First-principles data

With GGA-PBEsol, we obtain for tetragonal NaInPbO₄ [#82] (remark: without LO-TO splitting) a highest phonon wavenumber at q = 0 (without LO–TO splitting) of 628 cm^-1. With LDA, we obtain for cubic Ba₄O₃ [#215] an arithmetic mean of the Voigt and Reuss shear moduli of 9.40 GPa, an aggregate Young's modulus Y (VRH) of 26.03 GPa, a c11 of 44.87 GPa, a c12 of 33.66 GPa, a c44 of 13.29 GPa and an isotropic Poisson ratio (VRH) of 0.384. Calculations on rhombohedral Cs₂SrSe₂O₈ [#166] with HSE yield a Γ-point frequency of the computational cell's topmost phonon branch of 944.2 cm^-1. Calculations on trigonal InPCl₆ [#149] with rVV10 yield a hole conductivity effective mass (directional harmonic mean) of 1.520 m_0. Calculations on cubic Cd₆HfO₈ [#225] with WC (remark: doubtful: it includes the strain energy of another functional's geometry) yield a ΔE_f of -1.71 eV per atom. Calculations on orthorhombic InGa₂As₃ [#36] with PET-MAD-S 1.6 (machine-learned potential) yield a mean atomic volume of 24.6 Å^3/atom. Calculations on Na2YSbTe4 [P2/m] (on the lattice of Na2LaSbTe4) with DD-r2SCANH yield a calculated lowest direct band-gap energy E_dir of 1.769 eV. With r2SCAN+rVV10, we obtain for Cs2CoS2F [P-3m1] a hole conductivity effective mass (directional harmonic mean) of 2.506 m_0. Calculations on orthorhombic HfWSi [#46] with AM05 yield a mean density of states in a window of roughly ±0.2 eV centred on E_F of 0.517 states/eV per atom. With PET-MAD-S 1.6 (machine-learned potential), we obtain for tetragonal CuAg₂Pd [#139] a frequency of the lowest Γ-point optical mode (negative values denote imaginary frequencies) of 118.9 cm^-1. Calculations on tetragonal Ta₃TiW₄ [#123] with vdW-DF3-opt1 yield a calculated electronic band gap of 0.00 eV. With SCAN, we obtain for tetragonal MoCrN [#129] a mean atomic volume of 10.5 Å^3/atom.